TaReS2Se2 (P-6m2) / PBE+D3(BJ) / density of states within about 0.2 eV of the Fermi level 0.738 states/eV per atom